Calculated properties

r2SCAN+rVV10 run on SrLa2Sb2 (space group No. 127) finished: resistivity times mean free path along worst axis = 94.6 ×10⁻¹⁶ Ω m²
DFT (r2SCAN) run on AgAu7Ga2Sb2 (space group No. 139) finished: resistivity times mean free path along worst axis = 44.0 ×10⁻¹⁶ Ω m²
DFT (r2SCAN) run on TiVB3 (space group Cmcm) finished: resistivity times mean free path along worst axis = 29.3 ×10⁻¹⁶ Ω m²
DFT (r2SCAN) run on HfTa3Fe8 (space group No. 160) finished: resistivity times mean free path along worst axis = 17.7 ×10⁻¹⁶ Ω m², spin polarisation of current = -13 %